Calculated properties

## reaction Ru(Me-amd)2(CO)2* → Ru(CH3NC(CH3)NCH2)(Me-amd)(CO)2* + H* on Ru(0001) precovered with 12.6 Si per nm², 1.59 nm² cell, Me-amd: N,N'-dimethylacetamidinate
rev-vdW-DF2 results
remark: this method missed its lab check on clean surfaces' barriers; the layer has a lower arrangement that the search missed; the surface itself rearranges; the search may have missed a lower arrangement of the layer; the clean surface was searched harder than the layer; it binds differently on the clean surface; the clean surface's cell may differ in width
transition-state destabilisation relative to the clean surface, both energies referenced to the gas (positive = less stable): 3.95 eV

## monoclinic hafnium oxide, aluminum-aluminum pair (AlHf–AlHf), N↑ − N↓ equivalent to 1 μB at q = -1 and 0 μB at q = -2, higher-lying local minimum at q = -1
HSE06 results
remark: one charge is never the lowest (negative U)
configuration coordinate displacement ΔQ for the -1/-2 transition: 2.85 amu^½ Å
maximum atomic displacement between charge states -1 and -2: 0.25 Å

## amorphous In-Ga-Zn oxide (In:Ga:Zn = 2:3:1), Ga atom (bonded to 4 O; 3.78 Å from the defect) at an O vacancy (charge +2; the missing O was bonded to 1 In and 2 Ga; nearest metals Ga at 2.3 Å, Ga at 2.4 Å, In at 2.6 Å, Zn at 2.8 Å and Ga at 3.1 Å)
LAK on r2SCAN geometries results
remark: such values missed their lab check; a learned potential made the glass; includes a lasting rearrangement of the glass; the sign means little, as η is near 1
C_Q (e²qQ/h) of ⁷¹Ga: 18.1 MHz

## interstitial O near the a-HfO₂/a-InGa₃Zn₂O₈ interface, 5.9 Å into the amorphous InGa3Zn2O8 from interface 1, bonded to 1 Ga + 1 O + 1 Zn at charge 0, bonded to 3 Ga at charge -2, Fermi level at the VBM of amorphous InGa3Zn2O8, against O2 molecules
HISS results
remark: one site in one model; not checked against measurements
formation energy for a defect charge of 0: 1.17 eV